Computed values

When orthorhombic AgPu$_2$RbS$_4$ (Cmcm, no. 63) is calculated with r2SCAN+rVV10, the magnetization is 0.57 T.
We ran DFT-r2SCAN on tetragonal Al$_2$CFe$_4$Mn$_2$ (P4/mmm, no. 123) and found that its 3d-projected electron count per Mn site in the occupied bands is 5.7, its centroid of the occupied Mn 3d PDOS (E$_F$ = 0) is -2.88 eV, its 3d-projected electron count per Fe site in the occupied bands is 6.7, its centroid of the occupied Fe 3d PDOS (E$_F$ = 0) is -2.82 eV, its 3p-projected electron count per Al site in the occupied bands is 2.6 and its centroid of the occupied Al 3p PDOS (E$_F$ = 0) is -3.78 eV.